formula, symmetry, theory, hole mass (harmonic mean over directions) [m_e]
Cd2MgZnS4, P2221, PBE+D3, 0.438